Simulation summary

[r²SCAN+rVV10] tetragonal BeAg2SiTe4 [I-4], neutral V_Ag center, 2a position, fractional coordinates 0, 0, 0, silver-rich environment: ΔEf = 0.38 eV
[r²SCAN] cubic AlTi3N [Pm-3m], neutral V_Al center, Al-rich: ΔEf = 2.70 eV
[r²SCAN] orthorhombic InPtSr [Pnma], neutral V_Sr center, Sr-rich: ΔEf = 2.74 eV
[r²SCAN] orthorhombic SnSr2S3F2 [Pnma], neutral V_F center, F-rich: ΔEf = 5.99 eV
[r²SCAN] iridarsenite (IrAs2) [P21/c], neutral Ir vacancy, Ir-rich: ΔEf = 4.50 eV
[r²SCAN] hexagonal Ag2Ba [P6/mmm], neutral V_Ag center, Ag-rich: ΔEf = 0.65 eV
[r²SCAN] tetragonal CdMgGe2P4 [I-4], neutral V_P center, P-rich: ΔEf = 2.25 eV
[r²SCAN] cubic CaCu3Ti4O12 (CCTO) [Im-3], neutral V_Ca center, Ca-rich: ΔEf = 8.10 eV
[r²SCAN] V4P3 [Cmcm], neutral P vacancy, site 4c at 0 0.7 0.25, P-rich: ΔEf = 2.93 eV
[r²SCAN+rVV10] rhombohedral Bi2Se2S [R-3m], neutral V_Bi center, Bi-rich (remark: ends as Se on Bi's site beside a vacancy of Se): ΔEf = 2.90 eV
[r²SCAN] BGO (BGO), neutral V_Bi center, Bi-rich: ΔEf = 8.00 eV
[r²SCAN] orthorhombic Cu3Si (tricopper silicide) [Pmmn], neutral V_Cu center, 2a position, fractional coordinates 0.25, 0.25, 0.15, copper-rich environment: ΔEf = 0.60 eV